formula	system	functional	remark	result
unsupported 8-cation-layer ZrO2 (100) slab cleaved from the tetragonal P42/nmc phase	planes indexed using lattice constants 3.6, 3.6, 5.2 Å, after adsorption of 4 H2O on each face of the 37 Å² cell	r2SCAN+rVV10	this method missed its lab check	specific surface energy (mean of both faces, relative to the crystal and free H2O at 0 K) -0.5 J/m²
surface reaction SiH3_ads → SiH2_ads + H_ads on single-crystal Mo(321)	-	rev-vdW-DF2	-	transition-state Si–H bond length for the bond being broken 2.03 angstrom; rigid-slab imaginary frequency at the first-order saddle point, given as a positive number 570 cm⁻¹; transition-state net Bader charge of the adsorbate -0.68 e; zero-point energy correction to the forward activation energy -0.07 eV
pristine W(110)	reaction ZrCl4 → ZrCl3* + Cl* at a full inhibitor layer of butanethiol (bound by BuSH → C4H9* + S* + ½ H2; 2.7 per nm²), 1.48 nm² supercell	r2SCAN+rVV10	not checked against measurements; the inhibitors move aside, over an unknown barrier	reaction energy to the adsorbed products, relative to the separated reactants -0.92 eV
dissociation of adsorbed SiF3CH3 into SiF2CH3* and F* on Si-terminated NbSi2(10-12)	-	harmonic transition-state theory on RPBE//rev-vdW-DF2	-	log10 of the forward rate coefficient in s⁻¹ at 200 °C 0.4; log10 of the forward rate coefficient in s⁻¹ at 300 °C 2.4; log10 of the forward rate coefficient in s⁻¹ at 400 °C 3.8; log10 of the reverse rate coefficient in s⁻¹ per surface site at 300 °C, for unit coverages of the reacting species 5.3; log10 of the reaction probability per gas-surface collision at 300 °C -14.1